crystal & symmetry & method & remark & highest phonon wavenumber at q = 0 (without LO–TO splitting) [cm^-1] \\
\hline
rocksalt ZrN & Fm-3m & CHGNet 0.3.0 (machine-learned potential) & without LO-TO splitting & 248 \\